Calculated properties

Compound  Case  Theory  Remark  Energy per atom relative to the bulk metal [eV]
Ni2 supported on H-capped Si(111), with a single H atom per top-layer Si atom  putative ground state, reactive adsorption included  rev-vdW-DF2  the same calculation in r2SCAN+rVV10 missed its lab check; it reacts with the surface, and a lower structure may well be missing  1.05